DFT results

Calculations on a 2D sheet of NbSn₃S₈ (+1% in-plane biaxial strain) with revPBE yield a density of electronic states g(E) within roughly 0.2 eV on either side of the Fermi level of 0.367 states/eV per atom.

Calculations on orthorhombic Co₂CuAl (Pmmm, No. 47) (with the lattice vectors of Ta₂CuAl) with DFT (PBE) (remark: doubtful) yield an average Fermi velocity of 2.535 10⁵ m/s.

Calculations on MgHfSc2 (Pmm2) (at 8 GPa) with MACE-MPA-0 (machine-learned potential) yield a mean atomic volume of 20.6 Å³ per atom.

Calculations on orthorhombic KLaZr₂O₆ (Pmm2, No. 25) (with the lattice vectors of KLaTi₂O₆) with DFT (PBE) yield an average nearest-neighbor distance ⟨d_NN⟩ of 2.105 Å and an average nearest-neighbor distance at the 6-coordinate Zr site of 1.999 Å.

With PET-MAD-S 1.6 (machine-learned potential), we obtain for In4P2AsSb (Cm) a mean atomic volume of 28.5 Å³ per atom.

With SevenNet-0 (machine-learned potential), we obtain for TaSnO4 (Cmmm) (at 3 GPa) a mean atomic volume of 12.9 Å³ per atom.

Calculations on alpha-aluminum fluoride with PBE+D3(BJ) yield an average high-frequency dielectric constant of 1.953, a directionally averaged long-wavelength refractive index of 1.398 and an optical anisotropy Δn (n_e − n_o) of 0.004. When it is measured, the refractive index is 1.38 (average index).

Calculations on cuprite cuprous oxide (+3% biaxial strain parallel to (111), zero out-of-plane strain) with r2SCAN meta-GGA (remark: doubtful: it includes the strain energy of another functional's geometry) yield a total energy per atom referenced to zero strain of 32.44 meV/atom.

Calculations on orthorhombic Cr₂NF₂Cl (Pmmm, No. 47) with DFT (PBE) yield a net magnetic moment μ of 0.78 μB/atom.

With DFT (PBE), we obtain for hexagonal Pd₄GeSi (P6̄m2, No. 187) (at 3 gigapascals) a density of electronic states g(E) within roughly 0.2 eV on either side of the Fermi level of 0.497 states/eV per atom.

Calculations on rhombohedral SnGe₃ (R3m, No. 160) (-1.5% uniaxial deformation along [112̄0], cell otherwise fixed) with r2SCAN meta-GGA yield an average nearest-neighbor distance ⟨d_NN⟩ of 2.498 Å, a minimum first-shell coordination distance d_min of Ge of 2.449 Å and a longest Ge–X distance (X = first-shell neighbor) of 2.646 Å.

Calculations on antiperovskite tetracobalt nitride (alternating spin-up and spin-down (111) planes) with DFT (PBEsol) yield a density of 8.541 g/cm3 and an average nearest-neighbor distance ⟨d_NN⟩ of 1.973 Å.

With SCAN, we obtain for CuAu-I GaAlAs₂ (+1% biaxial strain parallel to (001)) a calculated electronic band gap of 1.29 eV.

With mBJ, we obtain for rhombohedral Ge₃Si₇ (R3m, No. 160) (+3% biaxial strain parallel to (0001)) a calculated electronic band gap of 0.99 eV. Measurements on Si0.7Ge0.3 (alloy, amorphous) find an optical gap of 1.5 eV (film, hydrogenated (a-SiGe:H), Tauc plot).

Calculations on 1T-HfSe2 (P-3m1) with PET-OMat-S+D3(BJ) (machine-learned potential) (remark: without LO-TO splitting) yield a top zone-centre optical mode of 221 cm^-1.

Calculations on cubic zirconium(IV) nitride (Zr₃N₄) (I4̄3d, No. 220) with DFT-LDA (remark: without LO-TO splitting) yield a top zone-centre optical mode of 781 cm^-1.

Calculations on half-Heusler TiPtSn (F-43m) (+3% biaxial strain in the (001) plane) with DFT (PBEsol) yield a density of 10.02 g/cm3, an average nearest-neighbor distance ⟨d_NN⟩ of 2.693 Å, a minimum first-shell coordination distance d_min of Ti of 2.693 Å, a longest Ti–X distance (X = first-shell neighbor) of 2.693 Å and an out-of-plane strain normal to (001) of -3.006 %.

With r2SCAN meta-GGA, we obtain for orthorhombic TaMoN₂ (Imm2, No. 44) a mean atomic volume of 10.5 Å³ per atom.

With PET-OMat-S (machine-learned potential), we obtain for cubic strontium hydride fluoride (SrHF) (F4̄3m, No. 216) (remark: without LO-TO splitting) a top zone-centre optical mode of 775 cm^-1.

Calculations on cubic calcium sulfate (CaSO₄) (F4̄3m, No. 216) (+2% uniaxial deformation along [111], cell otherwise fixed) with RPBE yield a calculated smallest direct gap of 4.692 eV.

With LDA+U, we obtain for TiVO4 (Pnc2) (-3.6% biaxial strain in the (100) plane) a largest local magnetic moment (spin contribution) of 0.983 μ_B.

Calculations on Al3AsSb2 (Imm2) (+0.8% biaxial strain in the (001) plane) with PET-OMat-S (machine-learned potential) (remark: without LO-TO splitting) yield a top zone-centre optical mode of 329 cm^-1.

With PET-OMAD-S (machine-learned potential), we obtain for Ag6InAuS4 (R-3) a mean atomic volume of 19.4 Å³ per atom.

Calculations on orthorhombic ZrMoSi₂ (Pmmm, No. 47) with PET-OMAD-S (machine-learned potential) yield a mean atomic volume of 15.7 Å³ per atom.